At the DFT-PBE level, a 2D sheet of Nb$_{2}$Mo$_{2}$S$_{5}$Se$_{3}$ shows a density of states within about 0.2 eV of the Fermi level of 0.553 states/eV per atom.